First-principles data

dolomite-type BaTiB$_{2}$O$_{6}$ (R$\bar{3}$, no. 148), start: r²SCAN; GW (G0W0 from r²SCAN); calculated bandgap: 5.06 eV
AgCuCdSiTe4 (I-4); r2SCAN; ΔH$_{f}$: -0.23 eV/atom
rhombohedral MoLa$_{6}$O$_{12}$ (41$\bar{5}$0) (R$\bar{3}$, no. 148); r2SCAN (remark: perhaps lowered by a distortion); surface energy γ: 0.85 J m-2
monoclinic HgCu$_{2}$SiTe$_{3}$S (Cm, no. 8); r2SCAN; κ$_{lat}$ along the a axis at room temperature from the phonon Boltzmann equation in r2SCAN: 1.19 W/(m·K); component of the lattice thermal conductivity tensor along b at room temperature (DFT-r2SCAN, BTE): 1.19 W/(m·K); c-axis κ$_{lat}$ at room temperature from first-principles Boltzmann transport (r²SCAN): 1.10 W/(m·K); MFP below which phonons contribute 50% of κ$_{lat}$ at room temperature (r²SCAN, BTE): 22.4 nm; Tr(κ$_{L}$)/3 of the isotopically pure material at room temperature (BTE, r2SCAN functional): 1.13 W/(m·K); four-phonon scattering fraction for heat-carrying modes at room temperature from the Boltzmann transport equation with r2SCAN: 22.5 %
tetragonal NiZnGeO$_{4}$ (P4$_{1}$22, no. 91); r²SCAN+U; volume per atom: 10.2 A^3/atom
tetragonal Cu$_{2}$CaO$_{4}$ (I4$_{1}$/a, no. 88); phonons at Γ and the response to a field (r²SCAN+rVV10); relative permittivity ε$_{r}$ (static, AMSET input): 11.4; effective phonon energy for polar optical scattering: 48 meV
orthorhombic AlLa$_{3}$S$_{6}$ (Cmc2$_{1}$, no. 36); r²SCAN+rVV10; largest principal value of the r2SCAN BTE lattice thermal conductivity tensor at room temperature: 3.92 W/(m·K)
KBO2 (R-3c); r2SCAN; κ$_{lat}$ along the a axis at room temperature from the phonon Boltzmann equation in r2SCAN: 1.13 W/(m·K); component of the lattice thermal conductivity tensor along b at room temperature (DFT-r2SCAN, BTE): 1.13 W/(m·K); c-axis κ$_{lat}$ at room temperature from first-principles Boltzmann transport (r²SCAN): 0.83 W/(m·K); MFP below which phonons contribute 50% of κ$_{lat}$ at room temperature (r²SCAN, BTE): 5.5 nm; Tr(κ$_{L}$)/3 of the isotopically pure material at room temperature (BTE, r2SCAN functional): 1.04 W/(m·K); four-phonon scattering fraction for heat-carrying modes at room temperature from the Boltzmann transport equation with r2SCAN: 28.2 %
tetragonal Ga$_{3}$AgAs$_{2}$Se$_{2}$ (P$\bar{4}$m2, no. 115); r2SCAN; largest principal value of the r2SCAN BTE lattice thermal conductivity tensor at room temperature: 3.09 W/(m·K)
MnWO4 (P2/c); r²SCAN+U with the gap of HSE06, with independent particles; k$_{film}$(365 nm): 0.11; thin-film refractive index (n) at λ = 365 nm: 2.81
tetragonal AlCd$_{2}$CuTe$_{4}$ (I$\bar{4}$2m, no. 121); r²SCAN+rVV10; ρ$_{calc}$: 5.60 g/cm3; energy above the convex hull of competing phases: 14 meV/atom; cohesive energy E$_{c}$: 3.01 eV/atom
monoclinic Bi$_{3}$AgO$_{6}$ (110) (P2/m, no. 10); r2SCAN; surface energy γ: 0.39 J m-2
K2Cu3Ge5O14 (P-1); Boltzmann equation in r²SCAN+U (remark: without scattering by spins); ratio of maximum to minimum directional lattice thermal conductivity at room temperature from the Boltzmann transport equation with r2SCAN+U: 2.46; lattice thermal conductivity along the least conductive direction at room temperature (r2SCAN+U): 1.27 W/(m·K); κ$_{l}$,avg (300 K, phonon BTE, r2SCAN+U): 2.26 W/(m·K)
rhombohedral InPd$_{3}$Sr$_{2}$ (R$\bar{3}$m, no. 166); r2SCAN; RMS Fermi velocity v$_{F}$,rms: 5.63 10⁵ m/s; plasma frequency along the a axis: 3.69 eV; b-axis plasma frequency: 3.69 eV; unscreened plasma frequency along c: 4.47 eV
orthorhombic ZnTi$_{4}$N$_{2}$ (130) (Cmcm, no. 63); r2SCAN; work function: 3.80 eV
triclinic SnHgAg$_{2}$TeSe$_{3}$ (P1, no. 1); HSE06; calculated minimum direct energy gap: 0.57 eV; ρ$_{calc}$: 6.27 g/cm3; energy above the convex hull of competing phases: 2 meV/atom
rhombohedral Pb$_{4}$As$_{3}$ (0001) (R$\bar{3}$m, no. 166); r²SCAN+rVV10; surface energy γ: 0.33 J m-2
cubic SnTl$_{3}$Zr$_{12}$ (Im$\bar{3}$m, no. 229); r2SCAN; ΔH$_{f}$: -0.22 eV/atom
HfCuSiAs (P4/nmm); isotropic Eliashberg theory in r²SCAN; T$_{c}$ (iso. Eliashberg, r2SCAN): 0.0 K
Mn3Fe (P4/mmm), (211) surface; r2SCAN; surface energy γ: 2.16 J m-2
monoclinic HfTl$_{2}$Te$_{3}$ (100) (P2$_{1}$/m, no. 11); r2SCAN; surface energy γ: 0.13 J m-2
tetragonal Au$_{3}$Ni (103) (P4/mmm, no. 123); r²SCAN+rVV10; surface energy γ: 1.52 J m-2
ScZrSn (P63/mmc); r2SCAN; ΔH$_{f}$: -0.58 eV/atom
hexagonal Ga$_{2}$InNi$_{3}$ (P6/mmm, no. 191); PBEsol; volume per atom: 14.6 A^3/atom
Sc2VO4 (C2/m), temperature: 300; Boltzmann equation in r²SCAN+U (remark: without scattering by spins); r2SCAN+U direction-averaged lattice thermal conductivity κ$_{L}$ at room temperature: 16.85 W/(m·K); smallest principal value of the lattice thermal conductivity tensor at room temperature from the Boltzmann transport equation with r²SCAN+U: 13.04 W/(m·K); ratio of maximum to minimum directional lattice thermal conductivity at room temperature from the Boltzmann transport equation with r2SCAN+U: 1.56
tetragonal Fe$_{2}$GeSi (102) (P4/mmm, no. 123), no spin; r²SCAN+rVV10; surface energy γ: 1.73 J m-2
orthorhombic perovskite ScLaO$_{3}$; HSE06; net magnetization: 0.00 Bohr magnetons per atom
Zr2InC MAX phase (P63/mmc); r2SCAN; shear elastic modulus: 89 GPa; elastic modulus (E): 217 GPa
tetragonal Nb$_{2}$Zr$_{2}$C$_{3}$ (P4/mmm, no. 123); r2SCAN; net magnetization: 0.00 Bohr magnetons per atom
tetragonal MoNiSr$_{2}$O$_{6}$ (I4/m, no. 87); Boltzmann equation in r²SCAN+U (remark: without scattering by spins); ratio of maximum to minimum directional lattice thermal conductivity at room temperature from the Boltzmann transport equation with r2SCAN+U: 1.16; smallest principal value of the lattice thermal conductivity tensor at room temperature from the Boltzmann transport equation with r²SCAN+U: 2.43 W/(m·K); r2SCAN+U direction-averaged lattice thermal conductivity κ$_{L}$ at room temperature: 2.56 W/(m·K)
monoclinic SnHf$_{3}$O$_{8}$ (10$\bar{1}$) (P2, no. 3); r2SCAN; surface energy γ: 2.16 J m-2
rhombohedral Bi$_{6}$TeO$_{12}$ (R$\bar{3}$, no. 148); r2SCAN; pressure coefficient of the mean refractive index: 16.71 10⁻³ per GPa; highest photoelastic stress coefficient: 42.32 per TPa; largest longitudinal-mode acousto-optic figure of merit: 45.64 10⁻¹⁵ s³/kg; maximum Brillouin figure of merit n⁷p²/(ρv): 753.7 10⁻⁹ m² s/kg